Computed values

Formula, Space group, Case, Functional, Remark, Formation energy [eV]
Al₂PSb, #160, "Sb_Al× (next to 3 P and 1 Sb), relative to the pure elements, supercell of 28 atoms", vdW-DF-cx, doubtful: it includes the strain energy of another functional's geometry, 1.6
NaBeSb, #194, "Va_Sb×, (0001) biaxial strain ε = -1.6%, 24-atom cell, relative to the pure elements", DFT-LDA, doubtful: it includes the strain energy of another functional's geometry, 4.2
cubic Laves phase MgCu₂, -, "Mg_Cu×, 24-site supercell, μ_Cu at the Cu-rich limit", vdW-DF2, doubtful: it includes the strain energy of another functional's geometry, 1.2
Be₂YN₂Br, #187, "Va_Y×, relative to the pure elements, supercell of 24 atoms", TPSS, doubtful: it includes the strain energy of another functional's geometry, 4.4
baddeleyite-type hafnium oxide, -, "Va_O× (3-fold site), 24-site supercell, μ_Hf at the Hf-rich limit", DFT (PBEsol), doubtful: it includes the strain energy of another functional's geometry, 1.2
SnSi13, Cm, "neutral Sn-on-Si antisite (site 4 of 13), 42-atom cell, Sn-rich", DFT (PBEsol), -, 0.5
WCr₂P₃, #187, "W_Cr×, relative to the pure elements, supercell of 24 atoms", DFT (PBEsol), -, 0.5
W₄Ge₃Si₅, #8, "Hᵢ×, relative to the pure elements, supercell of 36 atoms", PET-OMAD-S (machine-learned potential), -, 1.0
TaMoSSe3, P3m1, "neutral Se vacancy (site 2 of 3), 24-atom cell, from the pure elements", rev-vdW-DF2, doubtful: it includes the strain energy of another functional's geometry, 3.1
Cu, Fm-3m, "neutral Cu interstitial, 27-atom cell, from the pure elements", GFN1-xTB (tight binding), -, 2.2
TiVO₄, #65, "Ti_V×, 24-atom supercell at +1% (001) epitaxial strain ({001} in tetragonal indexing), pure-element chemical potentials", DFT (PBE), -, -2.1
cupric oxide, #131, "Va_O×, 32-site supercell, μ_Cu at the Cu-rich limit", DFT (PBE), -, 0.7